orthorhombic ferric oxyhydroxide in Fdd2, No. 43 | r2SCAN+U | density: 4.47 g/cm³ | energy above competing phases: 19 meV/atom [measured: FeO(OH) (goethite, Pnma): density = 4.2 g/cm³ (specific gravity of mineral)]
Tl2SrCl4 in P4/mmm | r2SCAN+rVV10 | density: 5.48 g/cm³ | energy above competing phases: 80 meV/atom | cohesive energy: 3.58 eV/atom
monoclinic Sr2Ca3N6 in C2/m, No. 12, no spin | r2SCAN | density: 3.57 g/cm³ | cohesive energy: 4.22 eV/atom | states at Fermi level: 0.22 per eV per atom
hexagonal SrGaGe in P6_3mc, No. 186 | r2SCAN | density: 5.10 g/cm³ | energy above competing phases: 10 meV/atom | cohesive energy: 3.46 eV/atom | states at Fermi level: 0.30 per eV per atom
monoclinic Co3Fe3O8 in C2/m, No. 12 | r2SCAN | density: 5.57 g/cm³ | energy above competing phases: 16 meV/atom | cohesive energy: 5.12 eV/atom
orthorhombic magnesium tin nitride in Pmc2_1, No. 26 | r2SCAN | density: 5.12 g/cm³ | energy above competing phases: -106 meV/atom | cohesive energy: 4.13 eV/atom
FrAuO2 in Cmcm | r2SCAN | density: 7.23 g/cm³ | energy above competing phases: -126 meV/atom
monoclinic RbInAl2 in C2, No. 5 | r2SCAN | density: 3.62 g/cm³ | energy above competing phases: 34 meV/atom | cohesive energy: 2.67 eV/atom
tetragonal SiO(SO4) in I422, No. 97 | r2SCAN | density: 1.78 g/cm³ | cohesive energy: 5.04 eV/atom
NbP2 in Cmc21, no spin | r2SCAN | density: 5.28 g/cm³ | cohesive energy: 5.11 eV/atom | states at Fermi level: 0.57 per eV per atom [measured: NbP2 (C2/m): density = 5.392 g/cm³ (X-ray)]
cubic Cs2PbMnCl6 in Fm-3m, No. 225 | r2SCAN | density: 3.97 g/cm³ | energy above competing phases: 5 meV/atom | cohesive energy: 3.39 eV/atom
Gd2Fe2Ru3Ga9 in I4/mmm | r2SCAN | density: 8.98 g/cm³ | energy above competing phases: 82 meV/atom | cohesive energy: 4.28 eV/atom | states at Fermi level: 0.41 per eV per atom
hexagonal NaZnN in P6_3mc, No. 186 | r2SCAN | density: 3.97 g/cm³ | cohesive energy: 2.54 eV/atom | states at Fermi level: 0.018 per eV per atom
V2SiB2 in P63/mmc | r2SCAN | density: 4.87 g/cm³ | energy above competing phases: 209 meV/atom | cohesive energy: 5.82 eV/atom | states at Fermi level: 0.45 per eV per atom
triclinic GaGeI3Br2 in P-1, No. 2 | r2SCAN+D4 | density: 4.33 g/cm³ | energy above competing phases: 19 meV/atom
α-quartz silica in P3_221, No. 154 | r2SCAN | density: 2.64 g/cm³ | energy above competing phases: -390 meV/atom | cohesive energy: 6.47 eV/atom [measured: density = 2.648 g/cm³ (α-quartz), cohesive energy = 1851 kJ/mol (quartz, 0 K)]